Simulation summary

| Formula | Symmetry | Case | Theory | Remark | Result |
|---|---|---|---|---|---|
| rhombohedral GaInAsSb | R3m | - | GGA-PBE | - | density of electronic states g(E) within roughly 0.4 eV on either side of the Fermi level 0.099 states/eV per atom |
| trigonal Sn2PdAu | P-3m1 | - | GGA-PBE | - | density of electronic states g(E) within roughly 0.4 eV on either side of the Fermi level 0.370 states/eV per atom |
| Li2RuSb2 | Cmcm | - | DFT-LDA | - | density of electronic states g(E) within roughly 0.4 eV on either side of the Fermi level 0.491 states/eV per atom |
| hexagonal InCdSc6 | P-6m2 | In-site Zn, substituted fraction x = 1/6 | r²SCAN | doubtful | density of electronic states g(E) within roughly 0.4 eV on either side of the Fermi level 1.226 states/eV per atom |
| rhombohedral TaTiC2 | R-3m | Ta-site vanadium, substituted fraction x = 1/7 | rev-vdW-DF2 | - | density of electronic states g(E) within roughly 0.4 eV on either side of the Fermi level 0.317 states/eV per atom |
| AlZr2C MAX phase | P6_3/mmc | C-site B, dopant: B, 12.5% | GGA-PBEsol | doubtful: the average over energy may be far from the value at the Fermi level itself, and can even change the other way | density of electronic states g(E) within roughly 0.4 eV on either side of the Fermi level 0.451 states/eV per atom |
| tetragonal Al3CuNiPt | P4mm | neutral Al antisite on the Ni site, 24-atom host supercell | GGA-PBEsol | - | density of electronic states g(E) within roughly 0.4 eV on either side of the Fermi level 0.268 states/eV per atom |
| tetragonal Zn2Mg2BaSi3 | P-4m2 | neutral Si antisite on the Mg site, 32-atom host supercell | GGA-PBEsol | - | density of electronic states g(E) within roughly 0.4 eV on either side of the Fermi level 0.221 states/eV per atom |
| monoclinic ZrW3GeSi4 | Cm | - | GGA-PBEsol | - | density of electronic states g(E) within roughly 0.4 eV on either side of the Fermi level 0.235 states/eV per atom; ΔH_mix relative to W3Ge2Si4 (C2/m) and W3Zr2Si4 (C2/m) 14.44 meV atom⁻¹ |
| trigonal Cu3CdS4 | P3m1 | neutral Cu vacancy (site 2 of 3), 32-atom host supercell | GGA-PBEsol | - | density of electronic states g(E) within roughly 0.4 eV on either side of the Fermi level 0.685 states/eV per atom |
| hexagonal Al5Mo | P6_322 | - | r²SCAN | - | density of electronic states g(E) within roughly 0.4 eV on either side of the Fermi level 0.175 states/eV per atom |
| monoclinic Ti3ZrSi4 | Pm | - | GGA-PBE | - | density of electronic states g(E) within roughly 0.4 eV on either side of the Fermi level 0.413 states/eV per atom |
| orthorhombic MoWTe4 | Pmn2_1 | - | GGA-PBE | - | density of electronic states g(E) within roughly 0.4 eV on either side of the Fermi level 0.332 states/eV per atom |
| RuIr2NiSi8 | Cmmm | - | r²SCAN | - | density of electronic states g(E) within roughly 0.4 eV on either side of the Fermi level 0.324 states/eV per atom |
| HfTaTe4 | P2/m | I substituting for Te (next to 1 Hf and 2 Ta), 25% I | DFT-LDA | - | density of electronic states g(E) within roughly 0.4 eV on either side of the Fermi level 0.592 states/eV per atom |
| orthorhombic Zr2HfN3 | Immm | - | AM05 | - | density of electronic states g(E) within roughly 0.4 eV on either side of the Fermi level 0.319 states/eV per atom |